Calculated properties

We ran transition-state theory on HSE06-D3(BJ)//r2SCAN+rVV10 on the reaction O-H* + Hf(MeCp)2Me(OMe) → O-Hf(MeCp)2Me* + MeOH (Hf(MeCp)2Me(OMe) = methoxo(methyl)bis(methylcyclopentadienyl)hafnium) at a full inhibitor layer of butanethiol (bound by BuSH + OH* → C4H9S* + H2O; 3.3 per nm²), less one molecule per cell, on a-HfO$_2$ with a surface OH coverage of 6.7 per nm² (1.19 nm² slab cell, gas phase at 10 Pa) (remark: not checked against measurements; one patch of a glass that a learned potential made; with estimated vibrations) and found that its log10 of the site-normalised net rate (s⁻¹) at 150 °C, parallel reactions not considered is 1.5, its log10 of the site-normalised net rate (s⁻¹) at 250 °C, parallel reactions not considered is 0.4 and its log10 of the site-normalised net rate (s⁻¹) at 350 °C, parallel reactions not considered is -0.3.
When the reaction O-H* + Hf(MeCp)2Me(OMe) → O-Hf(MeCp)2Me* + MeOH (Hf(MeCp)2Me(OMe) = methoxo(methyl)bis(methylcyclopentadienyl)hafnium) on a-SiO$_2$ with a surface OH coverage of 4.1 per nm² (1.45 nm² slab cell, gas phase at 10 Pa) is calculated with transition-state theory on r2SCAN+rVV10 (remark: this method missed its lab check on sticking probabilities; one patch of a glass that a learned potential made; the reference surface relaxed to a lower form; the slab has a lower form), the log10 of the site-normalised net rate (s⁻¹) at 150 °C, parallel reactions not considered is 1.9, the log10 of the site-normalised net rate (s⁻¹) at 250 °C, parallel reactions not considered is 1.8, the log10 of the site-normalised net rate (s⁻¹) at 350 °C, parallel reactions not considered is 0.8 and the log10 of the site-normalised net rate (s⁻¹) at 450 °C, parallel reactions not considered is 0.0.
When the reaction Hf(MeCp)2Me2 → Hf(MeCp)Me2* + MeCp* (Hf(MeCp)2Me2 = dimethylbis(methylcyclopentadienyl)hafnium) on clean platinum (111) surface (1.07 nm² slab cell, gas phase at 10 Pa) is calculated with transition-state theory on r2SCAN+rVV10 (remark: this method missed its lab check on sticking probabilities; a higher saddle may lie on the way; a lower, reacted state exists; crowded by its periodic images; its electronic state is in doubt; the saddle may be that of another motion), the log10 of the site-normalised net rate (s⁻¹) at 150 °C, parallel reactions not considered is 4.1, the log10 of the site-normalised net rate (s⁻¹) at 250 °C, parallel reactions not considered is 4.1, the log10 of the site-normalised net rate (s⁻¹) at 350 °C, parallel reactions not considered is 4.0 and the log10 of the site-normalised net rate (s⁻¹) at 450 °C, parallel reactions not considered is 4.0.
We ran transition-state theory on r2SCAN+rVV10 on the reaction HfCpCl3 → C5H4Cl3Hf* + H* (by C-H scission; HfCpCl3 = trichloro(cyclopentadienyl)hafnium) at a full inhibitor layer of aniline (bound by aniline → C6H6N* + ½ H2; 2.0 per nm²) on clean tungsten (110) surface (1.48 nm² slab cell, gas phase at 10 Pa) (remark: not checked against measurements; assumes that the H is carried off; with estimated vibrations) and found that its log10 of the site-normalised net rate (s⁻¹) at 150 °C, parallel reactions not considered is 4.1, its log10 of the site-normalised net rate (s⁻¹) at 250 °C, parallel reactions not considered is 4.0 and its log10 of the site-normalised net rate (s⁻¹) at 350 °C, parallel reactions not considered is 3.6.
We ran transition-state theory on r2SCAN+rVV10 on the reaction SiH4 → SiH3* + H* on a-Al$_2$O$_3$ with a surface OH coverage of 7.2 per nm² (1.11 nm² slab cell, gas phase at 10 Pa) (remark: this method missed its lab check on sticking probabilities; includes a surface proton's move; one patch of a glass that a learned potential made; the product can fall back, so it assumes a further step that takes 1 s; the slab has a lower form; with estimated vibrations) and found that its log10 of the site-normalised net rate (s⁻¹) at 150 °C, parallel reactions not considered is -16.4, its log10 of the site-normalised net rate (s⁻¹) at 250 °C, parallel reactions not considered is -15.9, its log10 of the site-normalised net rate (s⁻¹) at 350 °C, parallel reactions not considered is -15.6 and its log10 of the site-normalised net rate (s⁻¹) at 450 °C, parallel reactions not considered is -15.3.
When the reaction Ru(C6H6)(chd) → C12H13Ru* + H* (by C-H scission; Ru(C6H6)(chd) = (benzene)(1,3-cyclohexadiene)ruthenium) at a full inhibitor layer of bis(dimethylamino)dimethylsilane (bound by SiMe2(NMe2)2 → SiC6H17N2* + ½ H2; 1.9 per nm²), less one molecule per cell, on clean ruthenium (0001) surface (1.57 nm² slab cell, gas phase at 10 Pa) is calculated with transition-state theory on rev-vdW-DF2//r2SCAN+rVV10 (remark: not checked against measurements; a higher saddle may lie on the way; assumes that the H is carried off; with estimated vibrations), the log10 of the site-normalised net rate (s⁻¹) at 150 °C, parallel reactions not considered is 4.2, the log10 of the site-normalised net rate (s⁻¹) at 250 °C, parallel reactions not considered is 4.2 and the log10 of the site-normalised net rate (s⁻¹) at 350 °C, parallel reactions not considered is 4.1.
We ran transition-state theory on optB88-vdW//r2SCAN+rVV10 on the reaction MoOCl4 → MoOCl3* + Cl* at a full inhibitor layer of butanal (bound by butanal → C4H7O* + ½ H2; 5.6 per nm²), less one molecule per cell, on bare TiN(100) surface (1.78 nm² slab cell, gas phase at 10 Pa) (remark: not checked against measurements; from a constrained structure, not a true saddle; its electronic state is in doubt; other bonds change too; the adsorbed precursor is ionized, so this holds only at about one per cell; with estimated vibrations) and found that its log10 of the site-normalised net rate (s⁻¹) at 250 °C, parallel reactions not considered is 4.2, its log10 of the site-normalised net rate (s⁻¹) at 400 °C, parallel reactions not considered is 4.1 and its log10 of the site-normalised net rate (s⁻¹) at 550 °C, parallel reactions not considered is 2.0.
We ran transition-state theory on rev-vdW-DF2//r2SCAN+rVV10 on the reaction [C7H5O2]* + HfCl4 → Cl* + [C7H5O2]HfCl3 at a full inhibitor layer of benzoic acid (bound by PhCOOH + NH2* → C7H5O2* + NH3; 4.3 per nm²) on amorphous Si$_3$N$_4$ with 4.3 NH$_2$ and 4.3 NH per 100 Å² of surface (1.16 nm² slab cell, gas phase at 10 Pa) (remark: not checked against measurements; a higher saddle may lie on the way; its edge-sharing tetrahedra may be unusually reactive; one patch of a glass that a learned potential made; the slab has a lower form; with estimated vibrations) and found that its log10 of the site-normalised net rate (s⁻¹) at 150 °C, parallel reactions not considered is -32.4, its log10 of the site-normalised net rate (s⁻¹) at 250 °C, parallel reactions not considered is -26.6 and its log10 of the site-normalised net rate (s⁻¹) at 350 °C, parallel reactions not considered is -22.6.
We ran transition-state theory on HSE06-D3(BJ)//r2SCAN+rVV10 on the reaction RuCpEt(CO)2 → Ru(C5H5)(CO)2* + Et* (RuCpEt(CO)2 = dicarbonyl(cyclopentadienyl)(ethyl)ruthenium) on Cu$_2$O(100) with a bridging OH density of 5.6 nm⁻², as a model of the native oxide on Cu (1.43 nm² slab cell, gas phase at 10 Pa) (remark: r2SCAN+rVV10 missed its lab check on sticking probabilities; the path runs on past a lower product; the product can fall back, so it assumes a further step that takes 1 s; the saddle covers only part of the step; with estimated vibrations) and found that its log10 of the site-normalised net rate (s⁻¹) at 150 °C, parallel reactions not considered is -24.0, its log10 of the site-normalised net rate (s⁻¹) at 250 °C, parallel reactions not considered is -22.3, its log10 of the site-normalised net rate (s⁻¹) at 350 °C, parallel reactions not considered is -21.1 and its log10 of the site-normalised net rate (s⁻¹) at 450 °C, parallel reactions not considered is -20.2.
We ran transition-state theory on rev-vdW-DF2//r2SCAN+rVV10 on the reaction Mo(NMe2)4 → Mo(NMe2)3* + NMe2* (with one of the surface's O pulled off it and onto the Mo; Mo(NMe2)4 = tetrakis(dimethylamido)molybdenum) on Mo native oxide, modeled as a-MoO$_3$ with 4.1 OH/nm² (1.46 nm² slab cell, gas phase at 10 Pa) (remark: this method missed its lab check on sticking probabilities; from a constrained structure, not a true saddle; its electronic state is in doubt; one patch of a glass that a learned potential made; other bonds change too; with estimated vibrations) and found that its log10 of the site-normalised net rate (s⁻¹) at 150 °C, parallel reactions not considered is -11.1, its log10 of the site-normalised net rate (s⁻¹) at 250 °C, parallel reactions not considered is -6.7, its log10 of the site-normalised net rate (s⁻¹) at 350 °C, parallel reactions not considered is -3.6 and its log10 of the site-normalised net rate (s⁻¹) at 450 °C, parallel reactions not considered is -1.4.
When the reaction C6H6N* + H2 → aniline + H* at a full inhibitor layer of aniline (bound by aniline + OH* → C6H6N* + H2O; 3.6 per nm²) on (0001) surface of wurtzite CoO bearing 5.7 bridging OH groups per square nanometre, representing cobalt native oxide (1.40 nm² slab cell, gas phase at 10 Pa) is calculated with transition-state theory on r2SCAN+rVV10 (remark: this method missed its lab check on layers' densities and losses; includes a rearrangement of the surface; the reference surface relaxed to a lower form; the surface rearranged as it relaxed), the log10 of the site-normalised net rate (s⁻¹) at 150 °C, parallel reactions not considered is -5.5, the log10 of the site-normalised net rate (s⁻¹) at 250 °C, parallel reactions not considered is -3.0, the log10 of the site-normalised net rate (s⁻¹) at 350 °C, parallel reactions not considered is -1.5 and the log10 of the site-normalised net rate (s⁻¹) at 450 °C, parallel reactions not considered is -0.7.
When the reaction O-H* + HfCl4 → O-HfCl3* + HCl at a full inhibitor layer of aniline (bound by aniline + OH* → C6H6N* + H2O; 2.3 per nm²), less one molecule per cell, on hydroxylated ZrO$_2$($\bar{1}$11) in the monoclinic phase, with 4.5 bridging OH/nm² (1.33 nm² slab cell, gas phase at 10 Pa) is calculated with transition-state theory on r2SCAN+rVV10 (remark: not checked against measurements; from a constrained structure, not a true saddle; the separated products may be too high; the true top may be higher; with estimated vibrations), the log10 of the site-normalised net rate (s⁻¹) at 150 °C, parallel reactions not considered is 2.1, the log10 of the site-normalised net rate (s⁻¹) at 250 °C, parallel reactions not considered is 3.9 and the log10 of the site-normalised net rate (s⁻¹) at 350 °C, parallel reactions not considered is 4.1.